First-principles data

Compound & Space group & Case & Method & Remark & Result \\
\hline
Hf$_{2}$NiC (hafnium nickel carbide) & Cmcm & - & r2SCAN+rVV10 & doubtful: it includes the strain energy of another functional's geometry & formation energy per atom -0.8 eV atom⁻¹ \\
Mn2Co3PtNi2 & Cmmm & - & PET-OMat-S (machine-learned potential) & - & bulk modulus 157 GPa \\
intermetallic Ag$_{3}$Zn$_{3}$In & P6$_{3}$/m & (0001) surface, 7.0 Å film & GGA-PBEsol & doubtful & electronic DOS in a window of about ±0.2 eV centered on the Fermi energy 0.319 states/eV per atom \\
YbMgGe & Pnma & neutral Yb vacancy, 24-atom cell & r²SCAN & doubtful & electronic DOS in a window of about ±0.4 eV centered on the Fermi energy 4.646 states/eV per atom \\
SiBi$_{4}$Te$_{7}$ & P$\bar{3}$m1 & point defect Pb$_{Bi}$ (site 2 of 2), 25% Pb & HSE & - & calculated width of the largest electronic gap close to E$_{F}$ 0.243 eV; calculated energy of the lowest unoccupied state relative to the highest occupied state 0.000 eV \\
KIrF$_{6}$ (potassium iridium fluoride) & R$\bar{3}$m & - & r2SCAN+rVV10 & doubtful & electron effective mass 5.65 m_e \\
Sr$_{2}$Ag$_{2}$ZrS$_{5}$ (strontium silver zirconium sulfide) & C2/m & (010) surface, 3.9 Å film & HSE & - & calculated minimum direct band gap 3.859 eV \\
Ca$_{2}$Pt$_{2}$Pd$_{2}$P$_{3}$ (calcium platinum palladium phosphide) & I$\bar{4}$m2 & - & PET-MAD-S 1.6 (machine-learned potential) & - & G$_{VRH}$ 39.43 GPa; modulus of elasticity (Hill average) 106.3 GPa; c$_{11}$ 185.9 GPa; c$_{12}$ 80.93 GPa; c$_{13}$ 74.03 GPa; c$_{33}$ 218.6 GPa \\
AlB2-type CrB2 & P6/mmm & Lu substituting for Cr, 1 in 8 & r2SCAN+rVV10 & - & electronic DOS in a window of about ±0.4 eV centered on the Fermi energy 0.354 states/eV per atom; spin polarization near E$_{F}$ 58.07 %; total spin magnetic moment of the cell 13.44 μB; largest atomic spin magnetic moment 2.103 μB \\
Sn$_{2}$HfSiO$_{8}$ & Immm & - & HSE06@PBE & - & calculated width of the largest electronic gap close to E$_{F}$ 3.968 eV; calculated energy of the lowest unoccupied state relative to the highest occupied state 3.968 eV \\
intermetallic TaTcIrAl & F$\bar{4}$3m & (110) surface, 13.1 Å film & r2SCAN+SOC & - & calculated VBM–CBM gap 0.0 eV \\
La3PAs2 & Immm & - & r²SCAN & doubtful: the gap is so narrow that the bands may be crossed or inverted & calculated VBM–CBM gap 0.1 eV \\
chalcopyrite ZnSiP$_{2}$ & I$\bar{4}$2d & point defect Se$_{Si}$, 1 in 8 & r2SCAN+rVV10 & - & ΔE$_{sub}$ 3.2 eV \\
TiCu2 & Cmcm & (100) surface, 11.8 Å film & HSE & - & electronic DOS in a window of about ±0.4 eV centered on the Fermi energy 0.680 states/eV per atom \\
intermetallic Ca$_{2}$AgIn$_{5}$ & I4/mmm & point defect V$_{In}^{0}$ (next to 4 Ca and 8 In), 32-atom cell, from the pure elements & r2SCAN+SOC & - & formation energy 0.9 eV \\
In2Ga2AsSb3 & P3m1 & (11-20) surface, 4.4 Å film & r2SCAN+D3(BJ) & - & surface formation energy 0.4 J m⁻² \\
intermetallic CaTaIr & P4/nmm & (101) surface, 3.7 Å film & optPBE-vdW & - & electronic DOS in a window of about ±0.2 eV centered on the Fermi energy 1.402 states/eV per atom \\
Ni$_{2}$ZrSnO$_{6}$ (nickel zirconium tin oxide) & R3 & - & r2SCAN+rVV10 & not the ground state & calculated width of the largest electronic gap close to E$_{F}$ 2.298 eV; calculated energy of the lowest unoccupied state relative to the highest occupied state 2.298 eV \\
YScTl2Te4 & P2/m & - & HSE & - & calculated width of the largest electronic gap close to E$_{F}$ 0.801 eV; calculated energy of the lowest unoccupied state relative to the highest occupied state 0.801 eV \\
Ti2Pt3Cu3 & R32 & - & r²SCAN & - & electronic DOS in a window of about ±0.2 eV centered on the Fermi energy 0.398 states/eV per atom \\
In6Ga2Se7S & P3m1 & neutral In interstitial, 48-atom cell, from the pure elements & mBEEF & doubtful: it includes the strain energy of another functional's geometry & formation energy 2.0 eV \\
Ba$_{2}$MnSi$_{3}$ (barium manganese silicide) & Fmmm & - & r²SCAN & - & magnetization M 0.7 μ_B/atom \\
Ti$_{2}$HfSiC$_{4}$ & P3m1 & (11$\bar{2}$0) surface, 5.0 Å film & r²SCAN & - & surface formation energy 2.0 J m⁻² \\
Mg2Si & Fm-3m & (111) surface, 3.7 Å film & DFT-LDA & doubtful: it includes the strain energy of another functional's geometry & surface formation energy 0.7 J m⁻² \\